Si2N2O, recoiling N atom, sinoite structure, axes c < b < a, bonded to 3 Si, 200-atom cell at 0 K, kicked about 3° off [001], 63° from pointing at a bonded neighbour, on a line that passes 0.2 Å from the N atom 4.8 Å ahead, one trajectory after a recoil of 61.6 eV by r2SCAN molecular dynamics => primary knock-on atom (PKA) kinetic energy E<sub>k</sub> at a simulation time of 2.32 fs 57.33 eV, primary knock-on atom (PKA) kinetic energy E<sub>k</sub> at a simulation time of 3.5 fs 54.33 eV, primary knock-on atom (PKA) kinetic energy E<sub>k</sub> at a simulation time of 5.12 fs 49.75 eV, primary knock-on atom (PKA) kinetic energy E<sub>k</sub> at a simulation time of 7.69 fs 32.77 eV, primary knock-on atom (PKA) kinetic energy E<sub>k</sub> at a simulation time of 11.58 fs 10.27 eV, primary knock-on atom (PKA) kinetic energy E<sub>k</sub> at a simulation time of 17.21 fs 8.14 eV
aluminium trifluoride, lattice F atom given an initial recoil energy, α-AlF3 structure, bonded to 2 Al, 176-atom cell at 0 K, kicked about 3° off the line of one of its bonds, away from that neighbour, 29° from pointing at a bonded neighbour, 57° from the c axis, on a line that passes 0.8 Å from the F atom 5.0 Å ahead, one trajectory after a recoil of 39.1 eV by r2SCAN molecular dynamics => primary knock-on atom (PKA) kinetic energy E<sub>k</sub> at a simulation time of 30.71 fs 0.52 eV, primary knock-on atom (PKA) kinetic energy E<sub>k</sub> at a simulation time of 46.53 fs 0.06 eV, primary knock-on atom (PKA) kinetic energy E<sub>k</sub> at a simulation time of 67.36 fs 1.24 eV, primary knock-on atom (PKA) kinetic energy E<sub>k</sub> at a simulation time of 102.41 fs 0.47 eV, primary knock-on atom (PKA) kinetic energy E<sub>k</sub> at a simulation time of 153.81 fs 0.09 eV, primary knock-on atom (PKA) kinetic energy E<sub>k</sub> at a simulation time of 227.25 fs 0.02 eV